compound	space group	system	method	remark	result
CoO6Pb2Sb	Fm-3m, cubic	-	DFT (r2SCAN)	doubtful: the cells may be in different spin or electronic states, so their differences needn't come from the stated change	density 9.130 g/cm³; mean distance to the nearest neighbour 2.148 Å; lattice constant a 7.952 Å
Sr2PbS3	Immm	-	hybrid DFT (HSE06)	-	density 4.867 g/cm³; mean distance to the nearest neighbour 3.001 Å; lattice constant a 4.256 Å; lattice constant b 6.001 Å; lattice constant c 12.79 Å; mean distance from the Pb site to its 6 nearest neighbours 3.014 Å
Co2CrSe4	C2/m, monoclinic	-	DFT (r2SCAN)	-	density 6.539 g/cm³; mean distance to the nearest neighbour 2.419 Å; lattice constant a 12.61 Å; lattice constant b 3.584 Å; lattice constant c 6.225 Å; β of the conventional cell 118.7 °
BaGeK2SSe3	P1, triclinic	-	hybrid DFT (HSE06)	-	density 3.772 g/cm³; mean distance to the nearest neighbour 2.622 Å; lattice constant a 6.488 Å; lattice constant b 6.495 Å; lattice constant c 7.189 Å; mean distance from the K site to its 5 nearest neighbours 3.318 Å
Ca2CdZnO2S2	P3m1	-	r²SCAN+rVV10	-	density 4.050 g/cm³; mean distance to the nearest neighbour 2.186 Å; lattice constant a 3.778 Å; lattice constant c 11.74 Å; mean distance from the Ca site to its 3 nearest neighbours 2.294 Å
AlCu3In2Y3	Amm2, orthorhombic	Amm2 order with 33% unlike pairs	DFT (r2SCAN)	-	density 6.482 g/cm³; mean distance to the nearest neighbour 2.764 Å; lattice constant a 7.847 Å; lattice constant b 12.66 Å; lattice constant c 7.364 Å
ZrNbSe4	P2/m	-	r²SCAN+rVV10	-	density 5.841 g/cm³; mean distance to the nearest neighbour 2.627 Å; lattice constant a 6.215 Å; lattice constant b 3.625 Å; lattice constant c 6.311 Å; β of the conventional cell 90.16 °
CoNiPb2Zr2	P-4m2, tetragonal	-	DFT (r2SCAN)	-	density 9.870 g/cm³; mean distance to the nearest neighbour 2.685 Å; lattice constant a 4.399 Å; lattice constant c 6.211 Å; mean distance from the Pb site to its 4 nearest neighbours 2.693 Å
CrHf2Pd	Fm-3m, cubic	-	DFT-PBEsol	-	density 12.94 g/cm³; mean distance to the nearest neighbour 2.780 Å; lattice constant a 6.419 Å; mean distance from the Hf site to its 8 nearest neighbours 2.780 Å
IrPt8	I4/mmm, tetragonal	-	DFT-PBEsol	-	density 21.66 g/cm³; mean distance to the nearest neighbour 2.747 Å; lattice constant a 8.298 Å; lattice constant c 3.903 Å; mean distance from the Pt site to its 12 nearest neighbours 2.766 Å
Ga3In2N4Sb	R3m, rhombohedral	-	DFT (r2SCAN)	-	density 6.171 g/cm³; mean distance to the nearest neighbour 2.072 Å; lattice constant a 3.327 Å; lattice constant c 51.91 Å; mean distance from the N site to its 4 nearest neighbours 2.060 Å
STe2	Fmm2, orthorhombic	-	rev-vdW-DF2	-	density 5.215 g/cm³; mean distance to the nearest neighbour 2.495 Å; lattice constant a 5.582 Å; lattice constant b 10.43 Å; lattice constant c 6.283 Å; mean distance from the Te site to its first shell of neighbours 2.495 Å
LaGa2	Fd-3m	-	DFT (r2SCAN)	-	density 7.118 g/cm³; mean distance to the nearest neighbour 3.006 Å; lattice constant a 8.039 Å; mean distance from the Ga site to its 6 nearest neighbours 2.842 Å
Se2Te2WZr	P-3m1, trigonal	-	r²SCAN+rVV10	-	density 7.580 g/cm³; mean distance to the nearest neighbour 2.726 Å; lattice constant a 3.653 Å; lattice constant c 13.05 Å; mean distance from the W site to its 6 nearest neighbours 2.591 Å
HfSnTe4	P-3m1, trigonal	-	r²SCAN+D3(BJ)	-	density 7.016 g/cm³; mean distance to the nearest neighbour 2.912 Å; lattice constant a 4.040 Å; lattice constant c 27.04 Å; mean distance from the Te site to its 3 nearest neighbours 2.912 Å
Ga2TeSe	P3m1	P3m1 order with 0% unlike pairs	HSE06+D3	-	density 5.161 g/cm³; mean distance to the nearest neighbour 2.506 Å